Relaxed structures from a DFT study of CH4 adsorbed on bare Ge(111), with adatoms and rest atoms (2×2)

They can include metastable forms and reference structures, such as a clean host or a free molecule. Learned potentials proposed many of the starting structures, and made any amorphous part.

A slab (CGe75H16), relaxed in r2SCAN+rVV10 with the first 36 atoms held:
92
Lattice="13.8561 0 0 -6.928 11.9997 0 0 0 27" pbc="T T F"
H 0.021 0.011 5.003
H 6.934 0.01 5
H 3.463 1.998 5.003
H 10.391 2.024 5.003
H 0.006 4.01 5
H 6.949 4.011 5.003
H 3.463 6.024 5.003
H 10.391 5.998 5.003
H 0.021 8.011 5.003
H 6.934 8.01 5
H -3.465 10.024 5.003
H 3.463 9.998 5.003
Ge 0 0 6.544
Ge 6.928 0 6.544
Ge 3.464 2 6.544
Ge 10.392 2 6.544
Ge 0 4 6.544
Ge 6.928 4 6.544
Ge -3.464 6 6.544
Ge 3.464 6 6.544
Ge 0 8 6.544
Ge 6.928 8 6.544
Ge -3.464 10 6.544
Ge 3.464 10 6.544
Ge 4.619 0 7.36
Ge 11.547 0 7.36
Ge 1.155 2 7.36
Ge 8.083 2 7.36
Ge -2.309 4 7.36
Ge 4.619 4 7.36
Ge 1.155 6 7.36
Ge 8.083 6 7.36
Ge -2.309 8 7.36
Ge 4.619 8 7.36
Ge -5.773 10 7.36
Ge 1.155 10 7.36
Ge 4.7 0.007 9.795
Ge 11.55 0.006 9.839
Ge 8.045 1.935 9.795
Ge 1.119 2.074 9.795
Ge -2.228 4.005 9.795
Ge 4.622 4.006 9.839
Ge 1.118 5.934 9.795
Ge 8.047 6.073 9.795
Ge -2.306 8.005 9.837
Ge 4.701 8.005 9.795
Ge 8.045 9.935 9.795
Ge 1.119 10.074 9.795
Ge 2.31 0.002 10.236
Ge 9.238 4.002 10.236
Ge 2.311 8.002 10.236
Ge 9.258 0.004 10.731
Ge 5.767 2.02 10.732
Ge 12.696 1.99 10.731
Ge 2.33 4.004 10.731
Ge -1.161 6.019 10.728
Ge 5.768 5.99 10.731
Ge -4.599 8.004 10.729
Ge -1.16 9.99 10.727
Ge 5.767 10.019 10.731
Ge 2.321 0.025 12.619
Ge 9.247 4.015 12.619
Ge 2.326 8.021 12.619
Ge 9.076 0.013 13.233
Ge 5.866 1.867 13.233
Ge -1.067 2.153 13.233
Ge 2.148 4.013 13.232
Ge -1.063 5.867 13.228
Ge 5.864 6.151 13.233
Ge 9.078 8.013 13.229
Ge 5.868 9.867 13.232
Ge -1.067 10.152 13.229
Ge 0.111 0.01 13.769
Ge 3.421 1.926 13.776
Ge 10.345 2.099 13.772
Ge 7.039 4.008 13.772
Ge 10.348 5.923 13.765
Ge 3.418 6.1 13.767
Ge 0.111 8.009 13.76
Ge 3.423 9.926 13.774
Ge -3.511 10.101 13.76
Ge 6.931 0.005 14.484
Ge 0.003 4.009 14.484
Ge 6.936 8.007 14.485
Ge 2.317 0.002 15.201
Ge 9.246 4.012 15.202
Ge 2.31 8.007 15.199
H -1.919 7.231 16.315
H -3.432 8.111 16.639
H -1.884 8.988 16.6
C -2.369 8.051 16.873
H -2.241 7.873 17.939

A slab (CGe75H16), relaxed in r2SCAN+rVV10 with the first 36 atoms held:
92
Lattice="13.8561 0 0 -6.928 11.9997 0 0 0 27" pbc="T T F"
H 0.021 0.011 5.003
H 6.934 0.01 5
H 3.463 1.998 5.003
H 10.391 2.024 5.003
H 0.006 4.01 5
H 6.949 4.011 5.003
H 3.463 6.024 5.003
H 10.391 5.998 5.003
H 0.021 8.011 5.003
H 6.934 8.01 5
H -3.465 10.024 5.003
H 3.463 9.998 5.003
Ge 0 0 6.544
Ge 6.928 0 6.544
Ge 3.464 2 6.544
Ge 10.392 2 6.544
Ge 0 4 6.544
Ge 6.928 4 6.544
Ge -3.464 6 6.544
Ge 3.464 6 6.544
Ge 0 8 6.544
Ge 6.928 8 6.544
Ge -3.464 10 6.544
Ge 3.464 10 6.544
Ge 4.619 0 7.36
Ge 11.547 0 7.36
Ge 1.155 2 7.36
Ge 8.083 2 7.36
Ge -2.309 4 7.36
Ge 4.619 4 7.36
Ge 1.155 6 7.36
Ge 8.083 6 7.36
Ge -2.309 8 7.36
Ge 4.619 8 7.36
Ge -5.773 10 7.36
Ge 1.155 10 7.36
Ge 4.701 0.006 9.795
Ge 11.551 0.006 9.838
Ge 8.045 1.935 9.795
Ge 1.12 2.074 9.794
Ge -2.227 4.006 9.794
Ge 4.622 4.006 9.839
Ge 1.117 5.934 9.795
Ge 8.047 6.074 9.795
Ge -2.306 8.006 9.839
Ge 4.701 8.005 9.795
Ge 8.046 9.935 9.795
Ge 1.119 10.073 9.795
Ge 2.311 0.002 10.236
Ge 9.239 4.002 10.235
Ge 2.311 8.002 10.236
Ge 9.258 0.004 10.729
Ge 5.767 2.019 10.731
Ge 12.697 1.991 10.728
Ge 2.33 4.004 10.73
Ge -1.161 6.019 10.731
Ge 5.768 5.99 10.73
Ge -4.598 8.004 10.731
Ge -1.16 9.99 10.731
Ge 5.767 10.02 10.73
Ge 2.325 0.021 12.619
Ge 9.247 4.027 12.618
Ge 2.32 8.02 12.62
Ge 9.077 0.015 13.23
Ge 5.867 1.869 13.232
Ge -1.067 2.152 13.227
Ge 2.148 4.013 13.232
Ge -1.063 5.867 13.232
Ge 5.862 6.154 13.233
Ge 9.077 8.016 13.232
Ge 5.867 9.868 13.231
Ge -1.066 10.154 13.233
Ge 0.111 0.011 13.762
Ge 3.422 1.926 13.774
Ge 10.345 2.103 13.758
Ge 7.039 4.011 13.77
Ge 10.349 5.927 13.775
Ge 3.417 6.1 13.768
Ge 0.11 8.009 13.769
Ge 3.421 9.925 13.769
Ge -3.51 10.102 13.77
Ge 6.935 0.009 14.486
Ge 0.004 4.006 14.483
Ge 6.933 8.01 14.485
Ge 2.309 0.011 15.201
Ge 9.247 4.004 15.201
Ge 2.315 8.01 15.201
H 4.479 11.958 15.981
H 12.348 1.339 16.596
C 11.85 0.409 16.87
H 5.648 11.72 17.298
H 11.065 0.616 17.595

A slab (CGe75H16), relaxed in r2SCAN+rVV10 with the first 36 atoms held:
92
Lattice="13.8561 0 0 -6.928 11.9997 0 0 0 27" pbc="T T F"
H 0.021 0.011 5.003
H 6.934 0.01 5
H 3.463 1.998 5.003
H 10.391 2.024 5.003
H 0.006 4.01 5
H 6.949 4.011 5.003
H 3.463 6.024 5.003
H 10.391 5.998 5.003
H 0.021 8.011 5.003
H 6.934 8.01 5
H -3.465 10.024 5.003
H 3.463 9.998 5.003
Ge 0 0 6.544
Ge 6.928 0 6.544
Ge 3.464 2 6.544
Ge 10.392 2 6.544
Ge 0 4 6.544
Ge 6.928 4 6.544
Ge -3.464 6 6.544
Ge 3.464 6 6.544
Ge 0 8 6.544
Ge 6.928 8 6.544
Ge -3.464 10 6.544
Ge 3.464 10 6.544
Ge 4.619 0 7.36
Ge 11.547 0 7.36
Ge 1.155 2 7.36
Ge 8.083 2 7.36
Ge -2.309 4 7.36
Ge 4.619 4 7.36
Ge 1.155 6 7.36
Ge 8.083 6 7.36
Ge -2.309 8 7.36
Ge 4.619 8 7.36
Ge -5.773 10 7.36
Ge 1.155 10 7.36
Ge 4.701 0.005 9.795
Ge 11.551 0.006 9.839
Ge 8.046 1.934 9.794
Ge 1.119 2.073 9.795
Ge -2.227 4.005 9.795
Ge 4.623 4.006 9.837
Ge 1.117 5.935 9.795
Ge 8.048 6.074 9.795
Ge -2.305 8.006 9.839
Ge 4.701 8.006 9.795
Ge 8.045 9.934 9.795
Ge 1.119 10.074 9.795
Ge 2.311 0.002 10.236
Ge 9.239 4.002 10.235
Ge 2.311 8.002 10.236
Ge 9.258 0.004 10.731
Ge 5.767 2.019 10.728
Ge 12.696 1.99 10.731
Ge 2.33 4.004 10.728
Ge -1.161 6.019 10.731
Ge 5.768 5.99 10.728
Ge -4.598 8.004 10.731
Ge -1.16 9.99 10.731
Ge 5.767 10.019 10.731
Ge 2.321 0.019 12.619
Ge 9.258 4.023 12.618
Ge 2.321 8.027 12.619
Ge 9.077 0.016 13.233
Ge 5.867 1.869 13.228
Ge -1.064 2.153 13.233
Ge 2.151 4.015 13.228
Ge -1.059 5.869 13.233
Ge 5.862 6.152 13.228
Ge 9.077 8.014 13.233
Ge 5.866 9.867 13.233
Ge -1.066 10.154 13.233
Ge 0.112 0.009 13.77
Ge 3.422 1.926 13.765
Ge 10.347 2.102 13.77
Ge 7.042 4.01 13.757
Ge 10.352 5.926 13.776
Ge 3.418 6.102 13.759
Ge 0.112 8.011 13.77
Ge 3.422 9.927 13.776
Ge -3.511 10.101 13.77
Ge 6.932 0.012 14.485
Ge 0.009 4.008 14.484
Ge 6.932 8.005 14.484
Ge 2.318 0.014 15.201
Ge 9.237 4.009 15.2
Ge 2.318 8.004 15.201
H 5.194 3.129 16.502
H 3.654 4.021 16.478
H 5.196 4.909 16.499
C 4.676 4.02 16.855
H 4.66 4.022 17.943

A slab (CGe75H16), relaxed in r2SCAN+rVV10 with the first 36 atoms held:
92
Lattice="13.8561 0 0 -6.928 11.9997 0 0 0 27" pbc="T T F"
H 0.021 0.011 5.003
H 6.934 0.01 5
H 3.463 1.998 5.003
H 10.391 2.024 5.003
H 0.006 4.01 5
H 6.949 4.011 5.003
H 3.463 6.024 5.003
H 10.391 5.998 5.003
H 0.021 8.011 5.003
H 6.934 8.01 5
H -3.465 10.024 5.003
H 3.463 9.998 5.003
Ge 0 0 6.544
Ge 6.928 0 6.544
Ge 3.464 2 6.544
Ge 10.392 2 6.544
Ge 0 4 6.544
Ge 6.928 4 6.544
Ge -3.464 6 6.544
Ge 3.464 6 6.544
Ge 0 8 6.544
Ge 6.928 8 6.544
Ge -3.464 10 6.544
Ge 3.464 10 6.544
Ge 4.619 0 7.36
Ge 11.547 0 7.36
Ge 1.155 2 7.36
Ge 8.083 2 7.36
Ge -2.309 4 7.36
Ge 4.619 4 7.36
Ge 1.155 6 7.36
Ge 8.083 6 7.36
Ge -2.309 8 7.36
Ge 4.619 8 7.36
Ge -5.773 10 7.36
Ge 1.155 10 7.36
Ge 4.701 0.005 9.795
Ge 11.55 0.006 9.839
Ge 8.046 1.934 9.794
Ge 1.118 2.073 9.795
Ge -2.227 4.005 9.795
Ge 4.622 4.006 9.837
Ge 1.117 5.935 9.794
Ge 8.047 6.074 9.795
Ge -2.306 8.006 9.839
Ge 4.701 8.006 9.795
Ge 8.045 9.934 9.795
Ge 1.119 10.073 9.795
Ge 2.311 0.002 10.235
Ge 9.239 4.002 10.236
Ge 2.311 8.002 10.236
Ge 9.258 0.004 10.731
Ge 5.767 2.019 10.728
Ge 12.696 1.99 10.731
Ge 2.329 4.004 10.728
Ge -1.161 6.019 10.731
Ge 5.768 5.99 10.727
Ge -4.598 8.004 10.731
Ge -1.16 9.99 10.731
Ge 5.767 10.019 10.731
Ge 2.32 0.018 12.618
Ge 9.256 4.022 12.619
Ge 2.32 8.027 12.619
Ge 9.076 0.016 13.233
Ge 5.866 1.869 13.227
Ge -1.064 2.153 13.233
Ge 2.15 4.015 13.228
Ge -1.06 5.868 13.233
Ge 5.862 6.152 13.228
Ge 9.076 8.013 13.233
Ge 5.866 9.867 13.233
Ge -1.067 10.154 13.233
Ge 0.111 0.009 13.77
Ge 3.421 1.925 13.764
Ge 10.347 2.102 13.77
Ge 7.04 4.01 13.759
Ge 10.351 5.926 13.775
Ge 3.417 6.102 13.759
Ge 0.111 8.011 13.77
Ge 3.421 9.927 13.776
Ge -3.511 10.1 13.77
Ge 6.931 0.011 14.484
Ge 0.009 4.008 14.484
Ge 6.931 8.005 14.484
Ge 2.318 0.014 15.2
Ge 9.237 4.009 15.2
Ge 2.318 8.003 15.201
H 5.124 3.1 16.495
H 3.582 3.99 16.5
H 5.123 4.88 16.475
C 4.613 3.994 16.852
H 4.624 4.007 17.94
